Computed values

| compound | symmetry | method | energy of mixing ΔE_mix (reference states: Mn3Ga and Mn3Al, both in space group Pm-3m) [meV atom⁻¹] |
|---|---|---|---|
| Mn12Al3Ga | Im-3m | DFT (PBEsol) | 0.716 |